In2Se3S2 (space group Cm) | HSE06 | average volume per atom 26.8 Å3/atom
Hf3ZrPd4Ge4 (space group Cm), uniaxial [100] strain of +1% | r²SCAN | average volume per atom 17.6 Å3/atom